## Ga₂AlNP₂ (space group Imm2)
DFT-PBEsol results
directionally averaged hole effective mass (harmonic mean): 0.212 m₀
Voigt–Reuss–Hill shear modulus: 59.79 GPa
E_VRH: 151.4 GPa
ν_VRH: 0.266
H_V (empirical estimate): 9.028 GPa

## Mg₂Cd₂Zn₂Te₅Se (space group Pm)
DFT-PBEsol results
directionally averaged hole effective mass (harmonic mean): 0.250 m₀
Voigt–Reuss–Hill shear modulus: 15.13 GPa
E_VRH: 40.62 GPa
max. Γ phonon freq. (computed cell): 278.0 cm⁻¹
alloy formation enthalpy from the R3m parent compounds MgCdZnTe₃ and MgCdZnSe₃: -11.51 meV per atom
ν_VRH: 0.343

## ScAl₂N₃ (space group I-4m2)
GAM results
remark: doubtful
directionally averaged hole effective mass (harmonic mean): 1.915 m₀

## Nb₃VO₁₀ (space group Pm)
r2SCAN+D3(BJ)-ATM results
remark: doubtful
directionally averaged hole effective mass (harmonic mean): 7.189 m₀

## CdTiTeO6 (space group P312)
DFT (r2SCAN) results
remark: doubtful
directionally averaged hole effective mass (harmonic mean): 1.801 m₀

## ordered In₀.₄Ga₀.₆N (space group R3m)
DFT (r2SCAN) results
directionally averaged hole effective mass (harmonic mean): 0.288 m₀

## CaMgAsH (space group P4/nmm)
DFT-PBEsol results
directionally averaged hole effective mass (harmonic mean): 0.579 m₀
Voigt–Reuss–Hill shear modulus: 30.76 GPa
E_VRH: 75.56 GPa
stiffness matrix element C11: 111.9 GPa
stiffness matrix element C12: 15.59 GPa

## CdAlNO (space group Pmc2₁)
DFT-PBEsol results
directionally averaged hole effective mass (harmonic mean): 1.050 m₀
Voigt–Reuss–Hill shear modulus: 52.05 GPa
E_VRH: 139.7 GPa
ν_VRH: 0.342
polycrystalline longitudinal sound velocity: 6.262 km/s